DFT results

Q: What does PBEsol give for the silicon (111) surface strained by +1% with iodine on two-thirds of its sites and hydrogen on the rest?
A: The grafting energy is -0.441 eV per site.

Q: What does VASP (PBE) give for C-terminated 3C-SiC(111) with 1/3 ML each of CN, F and P?
A: The grafting energy is 0.624 eV per site, the ionisation potential is 9.14 eV and the electron affinity is 7.79 eV.

Q: What does PBEsol give for the Si(111) surface with 2/3 ML CH<sub>3</sub> and 1/3 ML I at a strain of −1.5%?
A: The grafting energy is -0.00909 eV per site.

Task: estimate the PBEsol result for N-terminated diamond (111) under −2% strain.
Answer: grafting energy 0.772 eV per site

Task: estimate the PBEsol result for ⅓ Br + ⅓ Cl + ⅓ NC on Si(111).
Answer: grafting energy -0.540 eV per site